First-principles data

When Bi<sub>3</sub>In<sub>4</sub>Se in #121 is calculated with DFT-r2SCAN, the ΔE<sub>f</sub> is -0.15 eV per atom.